At the WC level, CoSnPb (Ima2) (remark: doubtful: it includes the strain energy of another functional's geometry) shows an alloy formation enthalpy from the I4/mcm parent compounds CoSn$_{2}$ and CoPb$_{2}$ of 22.73 meV atom⁻¹.
According to HSE06, Co$_{2}$Pb$_{3}$Sn (Fmm2, orthorhombic) (remark: doubtful: the cell and its end members may not have kept one structure) has an alloy formation enthalpy from the I4/mcm parent compounds CoSn$_{2}$ and CoPb$_{2}$ of 21.45 meV atom⁻¹.
At the PBEsol level, Co$_{2}$PbSn$_{3}$ (Fmm2, orthorhombic) (remark: doubtful: the cell and its end members may not have kept one structure) shows an alloy formation enthalpy from the I4/mcm parent compounds CoSn$_{2}$ and CoPb$_{2}$ of 17.92 meV atom⁻¹.